| Crystal | Symmetry | Case | Method | Remark | Result |
|---|---|---|---|---|---|
| Ti2MoPtSi4 | Pm, No. 6 | +3% biaxial strain in the (001) plane | WC | doubtful: the average over energy may be far from the value at the Fermi level itself, and can even change the other way | density of states within about 0.2 eV of the Fermi level 0.675 states/eV per atom |
| HfRh3 | Pm-3m | - | PBEsol | - | density of states within about 0.2 eV of the Fermi level 0.870 states/eV per atom; mean Fermi velocity 4.351 10⁵ m/s; Drude plasma energy (mean over directions) 6.121 eV; resistivity times mean free path, ρλ (mean over directions) 7.016 10⁻¹⁶ Ω m² |